The vacancy–Mn complex (V_Ga–Mn_Ga) in hexagonal GaN (charge +1, spin 2, about C1 symmetry, nucleus: Ga with 4 N at 1.92 to 1.95 Å, 5.57 Å from the atom with the most spin) was studied in DD-PBE0 on HSE06 geometries (remark: a state with opposed spins is lower; the ground state is unsure; the isotropic part lacks core polarization), where its isotropic hyperfine parameter a(⁶⁹Ga) equals -23.6 MHz and its b(⁶⁹Ga) (axial hf term, A∥ = a + 2b) equals -0.21 MHz.

A substitutional Nb impurity at the Ga site in beta-Ga2O3 in C2/m (charge +1, spin 1/2, on the Ga site with 6 O at a mean 2.00 Å, about Cs symmetry, nucleus: Ga with 6 O at 1.92 to 2.08 Å, 3.12 Å from the atom with the most spin, mean of 2 alike) was studied in PBEsol on HSE06 geometries (remark: the isotropic part lacks core polarization), where its isotropic hyperfine parameter a(⁶⁹Ga) equals 379 MHz and its b(⁶⁹Ga) (axial hf term, A∥ = a + 2b) equals 2.55 MHz.